First-principles data

r2SCAN run on LiBaZr2F11 (I4/m) finished: mean on-site interatomic force constant (IFC) for Li = 51 N/m, mean on-site interatomic force constant (IFC) for Ba = 75 N/m, mean on-site interatomic force constant (IFC) for Zr = 452 N/m, mean on-site interatomic force constant (IFC) for F = 125 N/m
r2SCAN run on kesterite copper zinc germanium sulfide finished: mean on-site interatomic force constant (IFC) for Cu = 66 N/m, mean on-site interatomic force constant (IFC) for Zn = 110 N/m, mean on-site interatomic force constant (IFC) for Ge = 230 N/m, mean on-site interatomic force constant (IFC) for S = 160 N/m